Calculations on CH₃C(C)C(CH₃)CO* + O* -> CH₂C(C)C(CH₃)CO* + OH* on Ru (101̄5) with RPBE//rev-vdW-DF2 yield an E_a relative to separately adsorbed reactants of 1.23 eV.